DFT results

| Formula | Symmetry | Case | Theory | Remark | Formation energy [eV per atom] |
|---|---|---|---|---|---|
| HfCuGeSi | P4/nmm | - | SevenNet-0 (machine-learned potential) | - | -0.5 |
| Ti8Co3Ni | C2/m | - | PBEsol | doubtful: it relaxed to a cell whose proportions differ from the given one's by over 8% | -0.3 |
| LiZrCu4 | F-43m | - | rSCAN | doubtful: it includes the strain energy of another functional's geometry | -0.1 |
| Sc5Ag4Zn | P4/mmm | - | r2SCAN+D3(BJ)-ATM | - | -0.3 |
| Fr3K2AgSbP | R3m | - | r²SCAN | - | -0.4 |
| In3Al3As2Sb4 | Cm | - | r²SCAN | - | -0.3 |
| CaAuInGa | C2/m | - | r²SCAN | - | -0.6 |
| titanium orthosilicate | P-421m | - | LDA | doubtful: it includes the strain energy of another functional's geometry | -3.2 |
| Ca3Nb3Ir6AlZn2 | F222 | - | r2SCAN-L | doubtful: it includes the strain energy of another functional's geometry | -0.6 |
| Ti4NbVSi4 | P4/m | - | LDA | doubtful: it includes the strain energy of another functional's geometry | -0.8 |
| Nb2IrPd | P4/mmm | - | rev-vdW-DF2 | doubtful: it includes the strain energy of another functional's geometry | -0.4 |
| Hf4SnC2Se | P-6m2 | - | r2SCAN+SOC | doubtful: it includes the strain energy of another functional's geometry | -1.1 |
| MoVS3Se | Pm | - | r2SCAN+D3(BJ) | - | -1.0 |
| MgNi6AsP3 | Amm2 | - | r²SCAN | - | -0.5 |
| Ag3PtAu4Al8 | P1 | - | PET-OMat-S (machine-learned potential) | - | -0.3 |
| CaHfNi2 | P4/mmm | - | SevenNet-0 (machine-learned potential) | - | -0.3 |
| L21 DyAu2In | - | - | r²SCAN | doubtful: it includes the strain energy of another functional's geometry | -0.7 |
| Rh2NiGa3 | P4/mmm | - | PBEsol | - | -0.6 |
| Ag3Al | P-6m2 | - | r²SCAN | - | 0.0 |
| AuBi2As | R3m | - | HSE06 | - | 0.1 |
| VSe2H | R3m | 2D form, 1 layer | vdW-DF3-opt1 | - | -0.6 |
| Sc4RhPd2Ag | R-3m | - | SevenNet-0 (machine-learned potential) | - | -0.8 |
| Y3PdZn3Ge2 | P-62m | - | r2SCAN+D3(BJ) | - | -0.8 |
| Zn3CdGa2N2O4 | P1 | - | HSE06 | - | -1.1 |
| Sn3Se4 | R-3m | 2D form, 1 layer | rVV10 | - | -0.3 |
| Mn8Co | I4/mmm | - | r²SCAN | not the ground state; doubtful | 0.5 |
| Sr2Li3AgAl2Se8 | P2 | - | PBEsol | - | -1.1 |
| Ta2InSe2S2 | Imm2 | - | LDA | doubtful: it includes the strain energy of another functional's geometry | -1.0 |
| CaYIr | F-43m | - | optB86b-vdW | doubtful: it includes the strain energy of another functional's geometry | -0.5 |
| Mg3RuPd2Sn3 | P-62m | - | r2SCAN+SOC | doubtful: it includes the strain energy of another functional's geometry | -0.4 |
| TaPt2Se3Te3 | Cm | - | r²SCAN | - | -0.4 |
| As2Te2S | C2/m | - | rev-vdW-DF2 | - | 0.0 |